BiIrTi6 (Pm-3) (at 6 GPa) was studied in hybrid DFT (HSE06), where its density of states within about 0.2 eV of the Fermi energy equals 0.493 states/eV per atom.